Simulation summary

When N on O's site in amorphous In-Ga-Zn oxide (In:Ga:Zn = 2:1:2) (mean over sites) is calculated with r2SCAN meta-GGA (remark: a learned potential made the glass; not checked against measurements, and a related check on crystals missed; the RPA puts such levels lower in energy), the trap depth E_c − E_t (+1/-1) is 0.47 eV. We ran rev-vdW-DF2 on C2(ads) on (Ni,Si)-terminated NiSi(111) (Si precoverage = 13.0 atoms/nm²) (slab cell with a surface area of 1.16 nm²) (remark: the surface itself rearranges) and found that its q_Bader(ads) is -2.71 e, its change in work function due to adsorption is -0.09 eV and its highest harmonic vibrational frequency of the adsorbate is 1318 cm^-1. When the reaction O-H* + HfCp(NMe2)3 → O-Hf(C5H5)(NMe2)2* + HNMe2 (HfCp(NMe2)3 = (cyclopentadienyl)tris(dimethylamido)hafnium) at a full inhibitor layer of butyltrihydroxysilane (bound by Si(nBu)(OH)3 + OH* → SiC4H11O3* + H2O; 4.2 per nm²), less one molecule per cell, on amorphous HfO2 film surface with an areal OH density of 6.7/nm² (lateral cell area 1.19 nm², under 10 Pa of gas) is calculated with transition-state theory on rev-vdW-DF2//r2SCAN+rVV10 (remark: not checked against measurements; a lower path may exist; from a constrained structure, not a true saddle; one patch of a glass that a learned potential made; the reference layer relaxed to a lower form; with estimated vibrations), the log10[k(250 °C)/s⁻¹] for the adsorbed precursor state reacting is -36.0. We ran RPBE//rev-vdW-DF2 on the ligand-loss step Al(N(CH3)2)3Cl(ad) → Al(N(CH3)2)2Cl(ad) + N(CH3)2(ad) on the Al/Ir-terminated IrAl(110) slab (remark: DFT didn't follow the whole path) and found that its energy barrier for the surface reaction from the adsorbed initial state is 0.50 eV. When the recoil ejection of GeH from the surface of Si0.5Ge0.5(100), with OH on each dimer's Si and H on its Ge, on alternate sides of the row (kick along the outward normal to the group GeH as a whole, which has 1 Ge-Ge and 2 Ge-Si bonds to the surface and whose Ge lies 2.12 Å below the highest atom, 1.22 nm² cell at 0 K) is calculated with r2SCAN meta-GGA (remark: Bader's method divides the host's own bonds unreliably), the q_Bader of the kicked Ge (before the kick) is 0.09 e, the pre-recoil average Bader net charge of the germanium atoms bonded to it is -0.12 e and the pre-recoil average Bader net charge of the silicon atoms bonded to it is 0.57 e. When electron ionization of gaseous ScBr2(NH2) with neutral loss of ScBr2 to leave NH2⁺ and 2 free electrons is calculated with PBE0-D3(BJ)//ωB97X-D3(BJ) (remark: not checked against measurements), the reaction threshold energy from thermochemistry at 0 K is 15.39 eV. We ran transition-state theory on HSE06-D3(BJ)//r2SCAN+rVV10 on the reaction Si-H* + SiMe3(NMe2) → Si-SiMe3* + HNMe2 (SiMe3(NMe2) = (dimethylamino)trimethylsilane) on Si(100) (2×1) reconstructed surface with every dimer atom capped by one H (lateral cell area 1.18 nm², under 10 Pa of gas) (remark: r2SCAN+rVV10 missed its lab check on sticking probabilities) and found that its log10(r_net / s⁻¹) per site at 150 °C, competing reactions neglected is -10.7, its log10(r_net / s⁻¹) per site at 250 °C, competing reactions neglected is -9.0, its log10(r_net / s⁻¹) per site at 350 °C, competing reactions neglected is -7.9 and its log10(r_net / s⁻¹) per site at 450 °C, competing reactions neglected is -7.0. We ran RPBE//r2SCAN+rVV10 on the reaction Cl(g) → Cl(surface) on initially clean Mo(100) after adsorption of 2.5 Cl atoms per nm² (0.79 nm² slab cell) (remark: r2SCAN+rVV10 missed its lab check; r2SCAN+rVV10's magnetism here may be an artefact) and found that its mean reaction energy between zero coverage and this coverage is -4.16 eV. We ran r2SCAN meta-GGA on a Zn atom (bonded to 4 O; 3.52 Å from the defect) at an O vacancy holding one H (charge -1; as H on metal; the missing O was bonded to 2 Ga and 2 Zn; nearest metals Zn at 2.0 Å, Ga at 2.0 Å, Zn at 2.0 Å, Ga at 2.4 Å and Zn at 3.3 Å) in am-InGaZnO4 (remark: such values missed their lab check; a learned potential made the glass; metals trap two of the electrons, and in HSE06 such forms are almost never as stable as charge +1) and found that its ⁶⁷Zn NQCC (C_Q) is -11.6 MHz and its electric-field-gradient (EFG) asymmetry η is 0.72. We ran DFT (PBEsol) on wurtzite GaN with B on 8.33% of the cation sites ((0001) film at 0% biaxial strain, one quasi-random Ga44B4N48 cell) (remark: not checked against measurements) and found that its c-axis longitudinal acoustic velocity with piezoelectric stiffening is 8.14 km/s. We ran a collision-limit estimate on ωB97M-V//PBE0-D3(BJ) with Lindemann falloff on the gas-phase reaction Al(CH3CH(CH2)CH3)2(MeCp) → Al(CH3CH(CH2)CH3)(MeCp) + CH3CH(CH2)CH3 (remark: not checked against measurements) and found that its log₁₀ k_ub (s⁻¹), upper bound at T = 300 °C and p(N2) = 100 Pa is -8.4. When an N atom (bonded to H, C and Si, and to Al of the surface; one of 2 alike) of intact adsorbed SiH2(NHtBu)2 on pristine α-Al2O3(0001) (adsorption density 0.73 nm⁻²) is calculated with HSE06 ΔSCF on r2SCAN+rVV10 geometries (remark: not checked against measurements; partly dissociated, with a bond stretched by over 18%; a bond of the surface opens), the core-level N 1s binding-energy shift (relative to N bonded to H, C and Si in gaseous SiH2(NHtBu)2) is -0.06 eV. When an unsupported 4-cation-layer ZrO2 (110) slab cleaved from the tetragonal P42/nmc phase (indexed in a 3.6 × 3.6 × 5.2 Å basis, double-sided H2O adsorption, 2 per side per 26 Å² cell) is calculated with PBEsol on r2SCAN+rVV10 geometries (remark: the same calculation in r2SCAN+rVV10 missed its lab check; the bare film was held to its symmetry), the E_ads per H2O on the clean slab (negative if exothermic) is -1.918 eV. We ran r2SCAN on HSE06 geometries on a missing As atom in zinc-blende GaAs (charge 0, spin 1/2, about Cs symmetry, nucleus: Ga with 4 As at 2.45 to 2.46 Å, 4.14 Å from the atom with the most spin, mean of 2 alike) (remark: this charge is never the stable one; the isotropic part lacks core polarization; in a test radical the isotropic part was over 25% off the all-electron value) and found that its A_iso(⁶⁹Ga) is 142 MHz and its Ga-69 dipolar hyperfine constant A_dip (A∥ = A_iso + 2A_dip) is 6.58 MHz. We ran r2SCAN with semicore states on an O atom (bonded to 1 Ga and 3 Zn at 1.82 to 2.22 Å) in amorphous In-Ga-Zn-O (In:Ga:Zn = 1:1:2) (sample 4, generated by quenching, no defect introduced) (remark: such values missed their lab check; a learned potential made the glass) and found that its electric quadrupole coupling constant C_Q of the O-17 nucleus is -2.63 MHz. We ran HSE06 hybrid DFT on interstitial O near the interfaces of the HfO2/SiO2/Si(001) structure (0.6 Å into Si, measured from interface 1, the upper (001) Si face in contact with SiO2, 2 Si bonds (q = 0), 2 Si bonds (q = -2)) (remark: one site in one model) and found that its net magnetic moment (spin only) in charge state -1 is 1 μB, its shortest bond length of the O atom, to Si, charge state -1 is 1.649 Å, its IAO-based partial atomic charge on O at total charge -1 is -0.90 e and its Hirshfeld spin on the main spin-bearing atom, Si, q = -1 is 0.45 μB. When an O atom (bonded to 3 In and 1 Zn at 1.99 to 2.20 Å) in amorphous In-Ga-Zn-O (In:Ga:Zn = 5:1:6) (sample 3, generated by quenching, no defect introduced) is calculated with LAK on r2SCAN geometries (remark: such values missed their lab check; a learned potential made the glass; the sign means little, as η is near 1), the electric quadrupole coupling constant C_Q of the O-17 nucleus is 1.66 MHz. We ran r2SCAN ΔSCF on r2SCAN+rVV10 geometries on an O atom (bonded to C and Si; one of 2 alike) of intact adsorbed Si(OEt)4 on bare Ir(111) surface (adsorption density 0.98 nm⁻²) (remark: not checked against measurements) and found that its core-level O 1s binding-energy shift (relative to O bonded to C and Si in gaseous Si(OEt)4, after adding the adsorbate-free surface's work function) is 0.18 eV, its initial-state part of the O 1s shift (relative to O bonded to C and Si in gaseous Si(OEt)4, after adding the adsorbate-free surface's work function) is 1.76 eV and its final-state (screening) part of the O 1s shift (relative to O bonded to C and Si in gaseous Si(OEt)4, after adding the adsorbate-free surface's work function) is -1.58 eV. We ran B2GP-PLYP-D3(BJ)//ωB97X-D3(BJ) on gaseous GeMeF2 (name: difluoro(methyl)germanium) (remark: not checked against measurements) and found that its IP_vert is 9.43 eV, its adiabatic ionisation energy is 8.24 eV, its VEA is 1.77 eV, its EA (adiabatic) is 2.45 eV and its E(neutral) − E(anion) at the anion's equilibrium geometry is 2.92 eV. When O-site S in bixbyite In2O3 [#206] (charge +1, spin 1/2, about C1 symmetry, nucleus: S with 4 In at 2.36 to 2.81 Å and 1 O at 2.38 Å, part of the defect and with the most spin) is calculated with r2SCAN on HSE06 geometries (remark: this charge is never the stable one), the quadrupole coupling constant (QCC) eQV_zz/h for sulfur-33 is -23.7 MHz and the Voronoi atomic spin population ρ is 0.413 electrons. We ran RPBE//rev-vdW-DF2 on the elementary step cyclo[C(CH(CH2)2)CHCC(CH3)(O)CHCH]* + O* -> cyclo[C(CH(CH2)2)CCHC(CH3)(O)CCH]* + OH* on the Ru(10-15) surface (remark: not checked against measurements) and found that its reaction energy for separately adsorbed reactants and products is 0.43 eV. When interstitial F in ceria (CeO2) [Fm-3m] is calculated with r2SCAN meta-GGA (remark: the guest may have taken a host atom's site), the nearest-neighbour F–Ce distance, charge state +3 is 2.42 Å. When interstitial Si in orthorhombic Ru2 Si1 [#62] is calculated with RPBE + defect scattering theory (remark: not checked against measurements; a host atom left its site as it relaxed; may depend on the cell's size), the Tr(Δρ_0)/(3c) (c → 0) is 80.5 μΩ cm per at.%. We ran ωB97M(2)//PBE0-D3(BJ) on the gas-phase reaction SeMe(OSiMe3) → SeMe + OSiMe3 (remark: not checked against measurements) and found that its BDE at 298 K is 282.0 kJ mol⁻¹. We ran dielectric-dependent range-separated hybrid r2SCAN on N on S's site in free-standing monolayer 1T-SnS2 (remark: the same atoms are lower as another defect; such values missed their lab check) and found that its trap level E_t − E_v (+2/+1) is 0.79 eV, its trap depth E_c − E_t (+2/+1) is 2.79 eV, its ε(+2/+1) − E_vac is -7.23 eV, its trap level E_t − E_v (+1/0) is 0.71 eV, its trap depth E_c − E_t (+1/0) is 2.87 eV and its ε(+1/0) − E_vac is -7.31 eV. We ran scalar-relativistic r2SCAN on a neutral Mg atom interacting with a neutral Ti atom in vacuum (lowest-energy electronic solution found, vs. two non-interacting atoms) (remark: not checked against measurements; r2SCAN's free Ti atom has a configuration that isn't the lowest in CCSD(T)) and found that its interaction energy at a separation of 0.8 Å is 147.3 eV, its interaction energy at a separation of 0.9 Å is 101.6 eV, its interaction energy at a separation of 1 Å is 67.75 eV, its interaction energy at a separation of 1.1 Å is 44.47 eV, its interaction energy at a separation of 1.2 Å is 29.41 eV and its interaction energy at a separation of 1.3 Å is 19.87 eV. We ran scalar-relativistic LDA on a neutral B atom interacting with a neutral Mo atom in vacuum (collision: head-on, energy: CM frame, electronic state: lowest found) (remark: not checked against measurements) and found that its minimum interatomic separation R_min in a collision at 1000 eV is 0.3782 Å and its minimum interatomic separation R_min in a collision at 3000 eV is 0.2356 Å. When an O atom (bonded to 3 Ga; 2.59 Å from the defect) at interstitial H (charge -1; as a hydroxyl; nearest metals Ga at 2.3 Å, In at 2.6 Å, Ga at 2.7 Å, In at 3.0 Å and Ga at 3.5 Å) in In-Ga-O in the amorphous phase (In:Ga at. ratio 2:1) is calculated with r2SCAN meta-GGA (remark: such values missed their lab check; a learned potential made the glass; it may ionize in a larger cell; metals trap two of the electrons, and in HSE06 such forms are almost never as stable as charge +1; includes a lasting rearrangement of the glass), the electric quadrupole coupling constant C_Q of the O-17 nucleus is 4.48 MHz and the electric-field-gradient (EFG) asymmetry η is 0.25. When the reaction MoCl5 → MoCl4* + Cl* at a full inhibitor layer of (dimethylamino)trimethylsilane (bound by SiMe3(NMe2) → SiC5H14N* + ½ H2; 2.0 per nm²) on pristine W(110) (lateral cell area 1.48 nm², under 10 Pa of gas) is calculated with transition-state theory on optB88-vdW//r2SCAN+rVV10 (remark: not checked against measurements; from a constrained structure, not a true saddle; the inhibitors move aside, over an unknown barrier; with estimated vibrations), the Arrhenius activation energy of the surface reaction starting from the adsorbed state at 400 °C is 0.32 eV, the log10[k(400 °C)/s⁻¹] for the adsorbed precursor state reacting is 10.8, the common logarithm of the rate coefficient for the reverse process (per second) at 400 °C is 11.9 and the log10 of the forward rate per site in s⁻¹ at 400 °C, ignoring the reverse reaction is 4.1. We ran HSE06 on r2SCAN geometries on an O atom (bonded to 3 Ga; 2.32 Å from the defect) at an O vacancy holding one H (charge -1; as H on metal; the missing O was bonded to 4 Ga; nearest metals Ga at 1.2 Å, Ga at 1.5 Å, Ga at 3.2 Å, Ga at 3.4 Å and Ga at 3.4 Å) in am-Ga2O3 (remark: such values missed their lab check; a learned potential made the glass; metals trap two of the electrons, and in HSE06 such forms are almost never as stable as charge +1) and found that its electric quadrupole coupling constant C_Q of the O-17 nucleus is 2.58 MHz. We ran DFT (PBEsol) on Re on a lattice site in alpha-Ti [#194] (remark: this method missed its lab check) and found that its trace of the relaxation volume tensor is -3.8 Å^3, its formation energy sensitivity to equibiaxial tensile strain in the (001) plane, ∂E_form/∂ε is 15 meV/%, its dE_f/dε for uniaxial stress ∥ [100] (ε > 0 in tension, min. over orientations) is -104 meV/% and its dE_f/dε for uniaxial stress ∥ [100] (ε > 0 in tension, max. over orientations) is 59 meV/%. When Ru(dmbd)(CO)2(g) + CH3CH2I(g) → Ru(C2H5)(dmbd)I(CO)2(g) (oxidative addition) (dmbd: 2,3-dimethylbutadiene) is calculated with ωB97M-V//ωB97X-D3(BJ) (remark: this method missed its lab check on activation energies; backside and radical paths weren't searched), the enthalpic barrier at 298 K from infinitely separated reactants along the singlet reaction path is 54.1 kJ mol⁻¹.